DFT results

When Mg2Y (Fd-3m) is calculated with rev-vdW-DF2+U (remark: doubtful), the density of states within about 0.2 eV of the Fermi level is 1.108 states/eV per atom. We ran HSE on Zn2In (Cmcm) and found that its formation energy is 0.09 eV per atom.